With r²SCAN, we obtain for a neutral Sn-on-Ag antisite in AgSn4Sb5 (I4/mmm) (50-atom cell) a density of states within about 0.4 eV of the Fermi level of 0.435 states/eV per atom. With r²SCAN, we obtain for a Kr<sub>i</sub><sup>0</sup> center in Sr<sub>2</sub>Rh<sub>4</sub>CuSb<sub>3</sub> (#115) (30-atom cell) a density of states within about 0.4 eV of the Fermi level of 0.606 states/eV per atom.